DFT results

- W2SSeTe2 [P3m1], neutral W vacancy (next to 3 S and 3 Se), 24-atom cell, from the pure elements: r²SCAN+rVV10 formation energy 4.96 eV
- zinc-blende InAs [F-43m], neutral In vacancy, 32-atom cell, In-rich: PET-OMat-S (machine-learned potential) formation energy 3.13 eV
- trigonal ordered W$_{0.5}$Mo$_{0.5}$Se$_{0.5}$Te$_{1.5}$ [No. 156], neutral W$_{\mathrm{Mo}}$ center, 24-atom simulation cell, with respect to the elemental phases: PET-OMat-S (machine-learned potential) (remark: doubtful: it includes the strain energy of another functional's geometry) formation energy 0.51 eV
- Ti2TaNbRu4 [R-3m], neutral Ru-on-Ta antisite, 32-atom cell, from the pure elements: PET-MAD-S 1.6 (machine-learned potential) formation energy 1.28 eV
- cubic AlCo$_{4}$Ti [No. 216], neutral V$_{\mathrm{Al}}$ center, 24-atom simulation cell, with respect to the elemental phases: SevenNet-l3i5 (machine-learned potential) formation energy 2.98 eV
- monoclinic ordered Ge$_{0.5}$Si$_{0.5}$O$_{2}$ [No. 14], neutral Si$_{\mathrm{Ge}}$ center, 36-atom simulation cell, with respect to the elemental phases: GGA-PBEsol (remark: doubtful) formation energy -2.80 eV
- TaMoN2 [P3m1], neutral H interstitial, 32-atom cell, from the pure elements: PW91 (remark: doubtful: it includes the strain energy of another functional's geometry) formation energy 1.61 eV
- trigonal SnZrS$_{3}$Se [No. 156], neutral V$_{\mathrm{Se}}$ center, 24-atom simulation cell, with respect to the elemental phases: rev-vdW-DF2 formation energy 3.29 eV
- Zr3O [P6322], neutral O interstitial, 24-atom cell, Zr-rich: MACE-MPA-0 (machine-learned potential) formation energy 0.53 eV
- cubic FeAl$_{3}$Co$_{4}$ [No. 229], neutral Co$_{\mathrm{Al}}$ center, 32-atom simulation cell, with respect to the elemental phases: PET-OMat-S (machine-learned potential) formation energy 1.65 eV
- WMoSi4 [Cmme], neutral Mo-on-W antisite, 36-atom cell, from the pure elements: GGA-PBE (remark: doubtful: it includes the strain energy of another functional's geometry) formation energy -0.33 eV
- trigonal TiZrHfN$_{3}$ [No. 156], neutral C$_{\mathrm{i}}$ center, 24-atom simulation cell, with respect to the elemental phases: GGA-PBEsol formation energy 4.10 eV